1. Mo(110)/a-Al2O3/Mo(110) MIM structure with 6.2 added oxygen atoms per nm², O atom (bonded to 3 Al at 1.73 to 1.95 Å; 3.4 Å into the amorphous Al2O3 from the electrode's outer plane) in a stack: DFT (r2SCAN) (remark: one small model of the interface; the stack has a lower, rebuilt form) net atomic charge of O from Bader analysis of the ground state -1.72 e, number of screening electrons drawn onto the core-hole atom in states within roughly 1 eV of the Fermi energy 0.00
2. amorphous Al2O3 with 7.2 OH per nm², surface O atom (bonded to 3 Al; accepting an H bond from O; 2.9 Å below the adsorbate-free surface's top heavy atom) beside intact adsorbed GaCl3, coverage 0.90 per nm²: r²SCAN on r²SCAN+rVV10 geometries (remark: one small patch, and a learned potential made the glass; the surface is metastable, as it has a lower form; a bond of the surface opens) Bader atomic charge q(O) in the electronic ground state -1.64 e, q_Bader(O) with the core hole (hole charge included) -0.94 e
3. α-quartz silicon dioxide [P3221], boron substituting for silicon paired with an interstitial sodium atom, q = 0: DFT (r2SCAN) q_Bader(O) averaged over 2 atoms 1.3 Å from the defect center -1.62 e, Bader partial charge q on one oxygen atom lying 2.2 Å from the defect center -1.62 e, Bader partial charge q on one oxygen atom lying 2.6 Å from the defect center -1.62 e, Bader partial charge q on one silicon atom lying 2.6 Å from the defect center 3.25 e, Bader partial charge q on one silicon atom lying 2.9 Å from the defect center 3.26 e, q_Bader(O) averaged over 2 atoms 3.0 Å from the defect center -1.64 e
4. bare tetragonal SrTiO3(001), SrO-ended, surface O atom (bonded to 2 Ti and 4 Sr; 2.0 Å below the surface's top heavy atom; one of 16 alike): r²SCAN on r²SCAN+rVV10 geometries (remark: the real surface's full reconstruction is left out) Bader atomic charge q(O) in the electronic ground state -1.33 e, q_Bader(O) with the core hole (hole charge included) -0.83 e
5. bixbyite In2O3 [Ia-3], W on In's site next to interstitial O, charge +3, on the In site with 6 O at 2.13 to 2.23 Å: DFT (r2SCAN) Bader partial charge q on one oxygen atom lying 1.0 Å from the defect center -0.61 e, Bader partial charge q on one oxygen atom lying 1.5 Å from the defect center -0.66 e, Bader partial charge q on one oxygen atom lying 2.0 Å from the defect center -1.16 e, q_Bader(O) averaged over 2 atoms 2.1 Å from the defect center -1.21 e, Bader partial charge q on one oxygen atom lying 2.7 Å from the defect center -1.21 e, Bader partial charge q on one oxygen atom lying 2.9 Å from the defect center -1.23 e
6. hydroxylated monoclinic HfO2(-111) surface (2.3 terminal OH/nm², 2.3 bridging OH/nm²), surface O atom (bonded to 2 Hf, and to C of the adsorbate; 0.6 Å below the adsorbate-free surface's top heavy atom) beside intact adsorbed CoCp(CO)2, surface concentration Γ = 0.76 nm⁻²: r²SCAN on r²SCAN+rVV10 geometries (remark: a bond of the surface opens; less sure, as electrons probably drifted into a level that the hole pulls down) q_Bader(O) with the core hole (hole charge included) -0.78 e
7. (110) surface of molybdenum with a 2×1 superstructure of oxygen in threefold hollows at half-monolayer coverage, O atom (in C6H15O3Si; bonded to C and Si; one of 2 alike) of reacted Si(OEt)4 (split into C6H15O3Si (on Mo and O) and C2H5O (on Mo)), surface concentration Γ = 0.89 nm⁻²: r²SCAN on r²SCAN+rVV10 geometries (remark: other products may be lower; the hole is probably overscreened in this small cell) q_Bader(O) with the core hole (hole charge included) -0.79 e, ΔN_Bader of the adsorbate (core-hole state minus ground state, overestimates charge transfer) 0.31
8. β-Ga2O3 [C2/m], Au on Ga's site, charge 0, on the Ga site with 6 O at 1.94 to 2.07 Å: DFT (r2SCAN) Bader partial charge q on one oxygen atom lying 3.4 Å from the defect center -1.29 e, q_Bader(Ga) averaged over 4 atoms 3.4 Å from the defect center 1.91 e
9. zinc(II) oxide, indium substituting for zinc, charge +1, atom: O with 3 Zn at 2.00 to 2.02 Å and 1 In at 2.06 Å, 2.1 Å from the defect: DFT (r2SCAN) ground-state q_Bader(O) -1.26 e, change in O Bader charge relative to the perfect crystal 0.01 e
10. clean monoclinic ZrO2(-111) slab, surface O atom (bonded to 3 Zr, and to Hf of the adsorbate; 0.4 Å below the adsorbate-free surface's top heavy atom) beside intact adsorbed Hf(NMe2)4, surface concentration Γ = 0.75 nm⁻²: r²SCAN on r²SCAN+rVV10 geometries Bader atomic charge q(O) in the electronic ground state -1.38 e, q_Bader(O) with the core hole (hole charge included) -0.85 e
11. InGaZnO4 [P2/m], P on O's site, Ga and Zn ordered in rows, charge +1, on the O site with 2 Ga at 1.90 Å and 2 Zn at 1.99 to 2.34 Å: DFT (r2SCAN) q_Bader(O) averaged over 3 atoms 3.2 Å from the defect center -1.29 e, q_Bader(O) averaged over 2 atoms 3.3 Å from the defect center -1.30 e, Bader partial charge q on one oxygen atom lying 3.4 Å from the defect center -1.30 e, Bader partial charge q on one oxygen atom lying 3.5 Å from the defect center -1.30 e, q_Bader(In) averaged over 2 atoms 3.9 Å from the defect center 1.93 e, Bader partial charge q on one gallium atom lying 4.3 Å from the defect center 1.89 e
12. clean (0001) surface of cobalt, O atom (in CO; bonded to C) of reacted Mo(CO)6 (split into C5MoO5 (on Co) and CO (on Co)), surface concentration Γ = 1.19 nm⁻²: r²SCAN on r²SCAN+rVV10 geometries (remark: other products may be lower) Bader atomic charge q(O) in the electronic ground state -1.08 e, q_Bader(O) with the core hole (hole charge included) -0.72 e, ΔN_Bader of the adsorbate (core-hole state minus ground state, overestimates charge transfer) 0.97